Simulation summary

[r2SCAN] Sc2Co3Ga [P63/mmc], (10-10) surface, 8.6 Å film: E_surf = 1.90 J m-2
[r2SCAN] tetragonal AuNi (0 0 1) [#129], 13.9 Å thick film: E_surf = 0.96 J m-2
[EAM (force field)] monoclinic Mo3Ti4 (0 0 1) [#12], 10.4 Å thick film: E_surf = 2.17 J m-2
[HSE12] tetragonal Ru2Ti3 (1 1 0) [#123], 4.3 Å thick film (remark: doubtful: it includes the strain energy of another functional's geometry): E_surf = 2.56 J m-2